compound  space group  case  functional  result
Ru  P63/mmc  F migration by the interstitial mechanism, at the highest saddle for diffusion in three dimensions, F next to 3 Ru  r2SCAN  vibrational quantum of F for the lower of two modes orthogonal to the reaction coordinate (rigid host) 74 meV; ħω of F (stiffer of two modes perpendicular to the path, fixed host) 75 meV
TiSi2 (titanium disilicide)  Fddd, #70  fluorine trapped by the titanium vacancy, F adjacent to 1 Si and 1 Ti  r2SCAN  F LVM energy (lowest of 3 modes, fixed host) 29 meV; ħω_2 of F in the frozen host (ω1 ≤ ω2 ≤ ω3) 29 meV; energy of the highest of the three local vibrational modes of F in a frozen host lattice 51 meV